Computed values

HfNb2Mo3N6 (hafnium niobium molybdenum nitride) (space group No. 149) | r2SCAN | atomic volume 10.6 Å^3/atom
Tl2PdHgF6 (thallium palladium mercury fluoride) (space group No. 12) | r2SCAN | minimum optical phonon frequency ω_min at the Γ point (imaginary modes negative) 28.51 cm^-1 | direction-averaged optical dielectric constant 3.815 | long-wavelength index of refraction (isotropic average) 1.953
aluminium niobate (AlNbO4) (space group No. 13), -1% biaxial strain parallel to (100) | r²SCAN+rVV10 | calculated bandgap 3.67 eV
Ra3BaO4 (radium barium oxide) (space group No. 65) | r²SCAN+D4 | atomic volume 22.8 Å^3/atom